Simulation summary

At the HSE06 hybrid DFT level, the (110) surface of InGaSb2 (Pmc21) (3.9 Å film) shows an E_vac − E_VBM of 5.29 eV.